Computed values

r2SCAN gives the (1 0 0) Sr2GaNbO6 surface in I4/m, No. 87 (5.5 Å film) a surface energy σ of 1.09 J/m2.
PBEsol predicts that the (0 1 0) Sc5ZrP6 surface in C2/m, No. 12 (5.6 Å film) has a theoretical band gap E_g of 0.00 eV.
HSEsol gives a sheet of VSn3S3Se5 in Pm (2 layers) a largest on-site spin moment of 1.209 μ_B.
HSE06 predicts that the (101) surface of Mg4GaSn in P4/mmm (7.6 Å film) has a theoretical band gap E_g of 0.00 eV.
PBEsol gives a neutral Vac_Sr center (site 1 of 2) in Sr3Mg3Ga8 in C2/m, No. 12 (28-atom cell, from the pure elements) a formation energy of 2.82 eV.
SOGGA gives Cs2CeI3Br3 in P1, No. 1 an atomic volume of 40.3 Å³ per atom.
PBEsol gives LaTaN2O in Pmc21, No. 26 (remark: without LO-TO splitting) a highest optical phonon frequency at Γ of 910 1/cm.
In the lab, undoped YN (Fm-3m) shows a band gap of 1.5 eV. HSE06 predicts that a F_N center in B1 YN (6.25% F) has a theoretical max. energy gap near E_F of 1.067 eV and a theoretical HOMO-LUMO energy gap ΔE_HL of 0.000 eV.